DFT results

TiIrCoAl (P4mm), Cu substituting for Ir, 1 in 8 | rVV10 | density of states within about 0.4 eV of the Fermi level: 0.716 states/eV per atom
Zr₅Ti₃N₈ (P2/m, monoclinic) | BEEF-vdW | density of states within about 0.4 eV of the Fermi level: 0.393 states/eV per atom
Nb8V (I4/mmm), neutral Nb vacancy (14-fold site), 27-atom cell | r²SCAN | density of states within about 0.4 eV of the Fermi level: 1.320 states/eV per atom
Sn₆Ge₅Si (P3m1, trigonal) | HSE06 | density of states within about 0.4 eV of the Fermi level: 0.110 states/eV per atom
Ca₂IrSi (R3m, rhombohedral), V_Ir× defect, 28-atom simulation cell | BEEF-vdW | density of states within about 0.4 eV of the Fermi level: 0.768 states/eV per atom
AgCuS₆ (P1̄, triclinic), V_S× defect (next to 2 Cu and 1 S), 32-atom simulation cell | rVV10 | density of states within about 0.4 eV of the Fermi level: 0.350 states/eV per atom
L10 VIr (P4/mmm), Ru substituting for V, 1 in 16 | HSE06 | density of states within about 0.4 eV of the Fermi level: 0.596 states/eV per atom
Ni12P5 (P-1), neutral P vacancy (10-fold site), 34-atom cell | PBEsol (remark: doubtful: the average over energy may be far from the value at the Fermi level itself, and can even change the other way) | density of states within about 0.4 eV of the Fermi level: 0.540 states/eV per atom
PtPd₄Ag₄ (I4/mmm, tetragonal) | PBEsol | density of states within about 0.4 eV of the Fermi level: 0.684 states/eV per atom
La₂Rh₄AgAs₃ (C222, orthorhombic), Pt_Rh defect (site 2 of 3), 1/12 substitution | LDA | density of states within about 0.4 eV of the Fermi level: 0.611 states/eV per atom
AuAsTe (P1̄, triclinic), Hᵢ× defect, 30-atom simulation cell | r²SCAN | density of states within about 0.4 eV of the Fermi level: 0.311 states/eV per atom
Ca₂Ni₃AlSi₄ (P4̄m2, tetragonal) | PBEsol | density of states within about 0.4 eV of the Fermi level: 0.423 states/eV per atom
NbMo₆ (R3̄, rhombohedral), Oᵢ× defect, 35-atom simulation cell | r²SCAN+D3(BJ)-ATM | density of states within about 0.4 eV of the Fermi level: 0.568 states/eV per atom
TiCo2NiSi5 (P3m1) | AM05 | density of states within about 0.4 eV of the Fermi level: 0.413 states/eV per atom
SnGe₂Si₃C₂ (Cm, monoclinic) | TM | density of states within about 0.4 eV of the Fermi level: 0.166 states/eV per atom
Ta2GaC MAX phase (P63/mmc), Zn substituting for Ta, 1 in 16 | PBEsol | density of states within about 0.4 eV of the Fermi level: 0.329 states/eV per atom
α′-Ag₃In | r²SCAN | density of states within about 0.4 eV of the Fermi level: 0.284 states/eV per atom
Hf₂NbWC₄ (P1̄, triclinic), Mo_Nb defect, 1/4 substitution | rev-vdW-DF2 | density of states within about 0.4 eV of the Fermi level: 0.297 states/eV per atom
NbMo₂Se₄Te₂, V_Te× defect in a sheet, 27-atom simulation cell | r²SCAN+SOC | density of states within about 0.4 eV of the Fermi level: 0.443 states/eV per atom
La₂Cu₂O₅ (Pbam, orthorhombic), W_La defect, 1/8 substitution | optB88-vdW | density of states within about 0.4 eV of the Fermi level: 0.201 states/eV per atom
LaAu3As2 (P-1) | r²SCAN | density of states within about 0.4 eV of the Fermi level: 0.168 states/eV per atom
orthorhombic ruthenium diboride, Zn_Ru defect, 1/8 substitution | r²SCAN | density of states within about 0.4 eV of the Fermi level: 0.245 states/eV per atom
Nb₈B₄Sn₂SeS (Imm2, orthorhombic) | r²SCAN (remark: doubtful: the average over energy may be far from the value at the Fermi level itself, and can even change the other way) | density of states within about 0.4 eV of the Fermi level: 0.384 states/eV per atom
Sr2Rh3PdGe4 (P-4m2), neutral Rh-on-Ge antisite (site 3 of 3), 30-atom cell | BEEF-vdW | density of states within about 0.4 eV of the Fermi level: 0.609 states/eV per atom
Ti3CrCN3 (R3m) | r²SCAN | density of states within about 0.4 eV of the Fermi level: 0.290 states/eV per atom | spin polarisation near the Fermi level: -21.85 % | largest spin moment on one atom: 2.529 μB
orthorhombic SrCuO₂, Nb_Cu defect, 1/8 substitution | HSE06 | density of states within about 0.4 eV of the Fermi level: 0.099 states/eV per atom
NiCu₃Al₂ (P3m1, trigonal) | HSE06 | density of states within about 0.4 eV of the Fermi level: 0.324 states/eV per atom
Ta₂Si₃C₅ (Cm, monoclinic) | TASK | density of states within about 0.4 eV of the Fermi level: 0.318 states/eV per atom
W2RuNi (P4/mmm), Pd substituting for Ni, 1 in 8 | LDA | density of states within about 0.4 eV of the Fermi level: 0.619 states/eV per atom
PdCu2 (I4/mmm), neutral Cu-on-Pd antisite, 27-atom cell | r²SCAN+SOC | density of states within about 0.4 eV of the Fermi level: 0.280 states/eV per atom
Cr₃N (P312, trigonal), Cr_N× defect, 24-atom simulation cell | HSE06 | density of states within about 0.4 eV of the Fermi level: 0.597 states/eV per atom
L12 Fe3Ga (Pm-3m), W substituting for Fe, 1 in 24 | r²SCAN | density of states within about 0.4 eV of the Fermi level: 0.485 states/eV per atom | spin polarisation near the Fermi level: -17.69 % | net spin moment of the cell: 54.75 μB | largest spin moment on one atom: 2.661 μB